[r²SCAN] orthorhombic MgCaSi (space group Pnma), element: H: calculated band gap once filled with H = 0.70 eV
[r²SCAN] tetragonal Cu₂ReTi₂ (space group I4/mmm), element: H: calculated band gap once filled with H = 0.00 eV
[r²SCAN] tetragonal InAg₂Ca₂ (space group P4/mbm), element: H: calculated band gap once filled with H = 0.00 eV